r2SCAN gives interstitial H near the interface of SiO2 on relaxed Si0.25Ge0.75(001) (in the Si0.25Ge0.75, 8.6 Å from interface 1, relaxed at charge +1 with bonds to 1 Ge + 1 Si and at charge -1 with bonds to 1 Si) (remark: one site in one model; one charge is only metastable; the same calculation in HSE06 missed its lab check) a thermodynamic charge transition level ε(0/-1) referenced to the Si0.25Ge0.75 valence band maximum of -0.08 eV.